A (110) film of BaY2Ag3 (about 8 Å thick (on the ordered crystal's own axes), with Ca for the outermost Ba) was studied in DFT (PBEsol), where its vacuum work function equals 3.17 eV.
Mg1 Pd4 Pt4 (space group I4/mmm) was studied in DFT (r2SCAN), where its K_0 equals 203 GPa.
A slab cut parallel to the (110) plane of Cr2 Mg2 O7 (thickness t ≈ 15 Å (ordered-cell indices)) was studied in HISS (remark: doubtful), where its EA equals 4.54 eV.
Within DFT (PBEsol), a neutral Fe vacancy in Fe3Ge (space group Pm-3n) (32-atom cell, Ge-rich) is found to have a defect formation energy of 1.12 eV.